bare (0001) surface of α-Al<sub>2</sub>O<sub>3</sub>, reaction Al(Me2amd)3* + 3 H* (on O) → Al vacancy holding 3 H + Al(Me2amd)3(g) (Me2amd = N,N'-dimethylacetamidinate) at a top Al atom (originally bonded to 3 O), 1.37 nm² slab cell
functional: rev-vdW-DF2//r²SCAN+rVV10
remark: not checked against measurements; a state may be metastable
desorption energy (E<sub>des</sub>) of the etch product: 3.79 eV

gas-phase reaction Sc(Me-amd)3 → Sc(Me-amd)2 + Me-amd, Me-amd: N,N'-dimethylacetamidinato
functional: a collision-limit estimate on r²SCAN-D4//PBE0-D3(BJ)
remark: not checked against measurements
upper bound on log10(k∞/s⁻¹) at 200 °C: -27.0
upper bound on log10(k∞/s⁻¹) at 300 °C: -18.7
upper bound on log10(k∞/s⁻¹) at 400 °C: -12.8

indium phosphide (InP) (F-43m, no. 216), CTB on (111), twin related by rotation about the plane normal, not by reflection
functional: HSE06 on r²SCAN geometries
remark: not checked against measurements
planar fault energy: 8.0 mJ/m²

amorphous Ga<sub>2</sub>O<sub>3</sub>, O atom (neighbours Ga at 1.87 Å (which has 4 O), Ga at 1.90 Å (4 O), Ga at 1.92 Å (4 O); 2.81 Å from the defect) at an O vacancy (charge 0; the missing O was bonded to 3 Ga; nearest metals Ga at 1.5 Å, Ga at 1.6 Å, Ga at 2.2 Å, Ga at 3.4 Å and Ga at 3.5 Å)
functional: LAK with a full core hole on r²SCAN geometries
remark: such values missed their lab check; a learned potential made the glass
O K-edge XANES onset shift (same atom, with defect minus without): 0.14 eV
shift in the center of gravity of the O K-edge absorption relative to the same atom without the defect: -0.01 eV

orthorhombic Sb<sub>2</sub>Se<sub>3</sub>, gallium atom occupying an antimony lattice site (GaSb), substitutional on Wyckoff site 4c, surrounded by 5 selenium atoms at a mean 2.84 Å, atoms taken from and returned to the pure elements
functional: HSE06
remark: not checked against measurements
energy of defect formation with the Fermi level at the gap centre: -0.43 eV
most stable charge state with the Fermi level at midgap: 0.00 e
formation energy E<sub>f</sub> of the defect with charge 0 for a Fermi level at the top of the valence band: -0.43 eV

B-Ta<sub>2</sub>O<sub>5</sub>, sulfur atom occupying an oxygen lattice site (SO), site 4e (2 × Ta, mean bond length 1.91 Å)
functional: r²SCAN with HSE06 band edges
remark: such peaks were too low in GaN
peak emission energy E<sub>em</sub> for electron capture at charge +1 (if radiative): 1.83 eV

(111) face of TiN with a complete NH adlayer in the bulk-continuation nitrogen sites, butanethiol adsorbed, 10 Pa gas pressure, 0.93 nm² cell
functional: transition-state theory on optB88-vdW//r²SCAN+rVV10
remark: not checked against measurements
log10 of the fractional coverage of physisorbed or chemisorbed intact molecules in equilibrium with the gas at 250 °C, not counting reactions: -7.2

SiH2(NMe2)2 adsorbed on bare C54-TiSi2(001), coverage 0.64 per nm², intact
functional: optB88-vdW
remark: the thin slab distorts; the surface is metastable, as it has a lower form
minimum N-Ti distance between adsorbate N and surface Ti: 2.20 Å

beta-Si3N4 (P63/m), Ir on Si's site, in its lowest form at each charge
functional: HSE06
remark: not checked against measurements
hydrostatic strain-induced shift in formation energy for charge state q = +1 at ΔV/V = -1.5%, with E<sub>F</sub> at the valence band maximum: 134 meV
hydrostatic strain-induced shift in formation energy for charge state q = +1 at ΔV/V = +1.5%, with E<sub>F</sub> at the valence band maximum: -138 meV
change in defect formation energy at -2% biaxial strain in the (001) plane for charge state +1, with the Fermi level at the VBM: 159 meV
change in defect formation energy at +2% biaxial strain in the (001) plane for charge state +1, with the Fermi level at the VBM: -253 meV
change in defect formation energy at -1% strain under uniaxial stress along [100] for charge state +1, most favorable orientation, Fermi level at the VBM: -34 meV
change in defect formation energy at +1% strain under uniaxial stress along [100] for charge state +1, most favorable orientation, Fermi level at the VBM: -93 meV

neutral Ti atom interacting with a neutral I atom in vacuum, lowest unrestricted SCF solution located
functional: scalar-relativistic CCSD(T)
remark: less sure, as one determinant describes the pair poorly; unlike r2SCAN's
net unpaired electron count at an internuclear distance of 2 Å: 1

gas-phase ion-pair formation e⁻ + Bi(vinyl) → Bi⁺ + C2H3⁻ + e⁻
functional: B2GP-PLYP-D3(BJ)//ωB97X-D3(BJ)
remark: not checked against measurements; an atom's spin-orbit lowering may be too small
thermochemical threshold E<sub>th</sub>(0 K): 8.79 eV

4H-SiC, oxygen atom occupying a carbon lattice site next to an arsenic atom occupying a silicon lattice site (OC–AsSi), 4H polytype, charge +1, on the C site with 4 Si at 1.88 to 1.90 Å and the Si site with 4 C at 1.88 to 1.89 Å, atom: O with 3 Si at 1.78 to 1.83 Å, part of the defect
functional: r²SCAN ΔSCF
remark: such values missed their lab check
O 1s XPS chemical shift vs. O on the C site (q = +2): -1.28 eV
O 1s initial-state CLS vs. O_C (q = +2): -1.82 eV
core-hole screening contribution to the O 1s binding-energy shift with respect to substitutional O_C with charge +2: 0.54 eV

native oxide of tungsten, modeled as amorphous WO<sub>3</sub> with 4.1 OH per nm², reaction O-H* + Hf(MeCp)2Me(OMe) → O-Hf(MeCp)2(OMe)* + CH4 (Hf(MeCp)2Me(OMe) = methoxo(methyl)bis(methylcyclopentadienyl)hafnium), 10 Pa gas pressure, 1.46 nm² cell
functional: transition-state theory on rev-vdW-DF2//r²SCAN+rVV10
remark: this method missed its lab check on sticking probabilities; an approximate top, which may be no true saddle; one patch of a glass that a learned potential made
log k (base 10, k in s⁻¹) for the surface reaction from the adsorbed state at 250 °C: 11.8

dication [Ni(C<sub>2</sub>H<sub>3</sub>N)(H<sub>2</sub>O)<sub>5</sub>]²⁺ in water, octahedral, triplet, ligand bound by 1 N; ligand, in any protonation state: acetonitrile
functional: ωB97M-V/SMD//B3LYP-D4 with no outer waters
Wiberg bond order of the Ni–N bond to the ligand: 0.22
minimum Ni–water Wiberg bond order: 0.16
largest Wiberg index between nickel and any aqua ligand: 0.17

CHCHCHCHCH adsorbed on Si-terminated CoSi2(111)
functional: rev-vdW-DF2
nearest surface Si distance from adsorbate C: 1.82 Å
nearest surface Co distance from adsorbate C: 2.01 Å
d<sub>max</sub>(C-C) within the adsorbate: 1.47 Å

amorphous InGaZnO4, O atom (bonded to 1 In and 2 Ga at 1.86 to 2.16 Å), defect-free, quenched sample 6
functional: r²SCAN with semicore states
remark: such values missed their lab check; a learned potential made the glass
¹⁷O QCC (C_Q): 5.73 MHz

MoPt2-type VNi<sub>2</sub>
functional: RPBE
remark: not checked against measurements
(ρ₀λ)_a, constant mean free path: 4.49 ×10⁻¹⁶ Ω m²
resistivity–mean free path product for transport along b, constant-λ approximation: 6.60 ×10⁻¹⁶ Ω m²
ρλ along the c axis at constant λ: 18.7 ×10⁻¹⁶ Ω m²
orientation-averaged ρ₀λ figure of merit in the constant-mean-free-path approximation: 7.01 ×10⁻¹⁶ Ω m²

amorphous In-Zn oxide (In:Zn = 1:2), O atom (bonded to 3 In and 1 Zn; 3.02 Å from the defect) at interstitial H (charge -1; as H on metal; nearest metals Zn at 1.5 Å, In at 2.2 Å, Zn at 2.5 Å, In at 2.6 Å and Zn at 2.8 Å)
functional: r2SCAN
remark: such values missed their lab check; a learned potential made the glass; usually not the lowest form at this charge; includes a lasting rearrangement of the glass
¹⁷O QCC (C_Q): -2.31 MHz
quadrupolar asymmetry parameter η<sub>Q</sub>: 0.25

reaction Rh(C2H4)2(Cp)* → Rh(cyclo[CCHCHCHCH])(C2H4)2* + H* on Rh(111) precovered with 12.7 H per nm², slab cell with a surface area of 1.57 nm²
functional: harmonic transition-state theory on optB88-vdW//rev-vdW-DF2
remark: the same calculation in rev-vdW-DF2 missed its lab check on clean surfaces' barriers; may be too fast, as any rise to the separated fragments isn't counted
log10 k<sub>fwd</sub> (s⁻¹) at 200 °C: 9.5
log10 k<sub>fwd</sub> (s⁻¹) at 300 °C: 10.0
log10 k<sub>fwd</sub> (s⁻¹) at 400 °C: 10.4

Al at the Σ = 5 (310)[001] symmetric tilt grain boundary in bcc Mo, taking the place of molybdenum atoms, 3.19 solute atoms per square nanometre
functional: r²SCAN + Landauer transport
remark: this method missed its lab check on pure metals' clean boundaries; may not be converged
increase in resistance-area product over the clean boundary: 0.327 fΩ m²
resistance-area product: 0.995 fΩ m²
R̄: 55.0 %
Landauer conductance per unit area: 0.5524 ×10¹⁵ S/m²

D022 Al<sub>3</sub>V (I4/mmm, no. 139), J ⟂ [1-10] within the (111) surface plane, single crystal, diffuse surfaces with p = 0, Strukturbericht D0_22
functional: r²SCAN + a Boltzmann size-effect model
remark: not checked against measurements; its bulk resistivity comes from a calculation that missed its lab check
ρ<sub>film</sub> (5 nm, 295 K): 99.3 μΩ-cm
ρ<sub>film</sub> (10 nm, 295 K): 69.6 μΩ-cm
ρ<sub>film</sub> (20 nm, 295 K): 51.7 μΩ-cm

trigonal LiNbO<sub>3</sub>, tungsten atom occupying a niobium lattice site (WNb)
functional: r2SCAN
remark: this charge state isn't settled
Bader charge on W for defect charge state q = -1: 2.87 e

gas-phase dissociation InH2Ph → InH2 + Ph
functional: ωB97M-V//ωB97X-D3(BJ)
remark: not checked against measurements
0 K bond dissociation energy: 3.22 eV

Al at the Cu Σ11 (113) symmetric tilt GB with [1-10] tilt axis (fcc), one segregated atom for every 0.85 nm² of boundary
functional: RPBE
remark: only its sign in r2SCAN was checked against measurements
Rice-Wang embrittlement energy per solute atom, signed negative for embrittlers and positive for cohesion enhancers, solute at its lowest-energy site on either fracture surface: 0.07 eV